Simulation summary

1. InSbSe2Te, isolated sheet: DFT-PBE (remark: doubtful) E_vac − E_CBM 4.98 eV